First-principles data

| crystal | system | theory | remark | ²⁷Al isotropic hyperfine coupling constant [MHz] | axial part b of the aluminum-27 hyperfine interaction (A∥ = A$_{iso}$ + 2b) [MHz] |
|---|---|---|---|---|---|
| AlN | pair made of S incorporated on the N sublattice and S incorporated on the N sublattice, charge -1, spin 1/2, about Cs symmetry, nucleus: Al with 4 N at 1.88 to 1.91 Å, 3.27 Å from the atom with the most spin | DD-PBE0 on HSE06 geometries | the isotropic part lacks core polarization | 36.5 | 1.45 |